Calculated properties

* Sr2H3I (space group P-3m1, no. 164), element: H, temperature: 600, vacancies: 2: PET-MAD corrected by r²SCAN, by classical dynamics base-10 logarithm of the hydrogen tracer diffusivity D* (or its upper bound) at 600 K and 2% vacancies on the H sublattice, by MD using a DFT-corrected machine-learning potential -5.65 cm²/s, log₁₀ σ_H (ionic, 600 K, 2% of H sites vacant, MD with DFT-corrected potential, value or upper limit) -0.45 S/cm, Ea for H diffusion (2% H-site vacancies, DFT-corrected MLIP-MD) 0.17 eV